Formula; Symmetry; Case; Functional; Remark; ²⁹Si isotropic hyperfine coupling constant [MHz]; ²⁹Si dipolar hyperfine coupling T (A∥ = a_iso + 2T) [MHz]
diamond cubic Si; Fd3̄m; In_Si–Pt_Si complex, charge 0, spin 1/2, about Cs symmetry, nucleus: Si with 1 Pt at 2.32 Å and 3 Si at 2.34 to 2.39 Å, 4.02 Å from the atom with the most spin, mean of 2 alike; PBEsol on HSE06 geometries; the isotropic part lacks core polarization; -16.6; -5.14
4H-SiC; P63mc; C on Si's site next to vanadium (V, which isn't a vacancy) on Si's site, 4H polytype, charge -1, spin 1, on the quasi-cubic site of Si and the quasi-cubic site of Si, about C1 symmetry, nucleus: Si with 4 C at 1.83 to 1.90 Å, 3.13 Å from the atom with the most spin; r²SCAN on HSE06 geometries; the isotropic part lacks core polarization; -24.0; -0.93
orthorhombic Si₂N₂O; Cmc2₁; N_O–N_O complex, charge +1, spin 1/2, about Cs symmetry, nucleus: Si with 4 N at 1.69 to 1.84 Å, 2.7 Å from the atom with the most spin, mean of 2 alike; HSE06 hybrid DFT; the isotropic part lacks core polarization; 12.7; -0.86
beta-Si₃N₄; -; Si_N–Ti_Si complex, charge 0, spin 1/2, on the N site with 3 Si at a mean 1.73 Å, about Cs symmetry, nucleus: Si with 3 N at 1.85 to 1.99 Å, part of the defect, 2.64 Å from the atom with the most spin; PBEsol on HSE06 geometries; the isotropic part lacks core polarization; 8.94; -3.28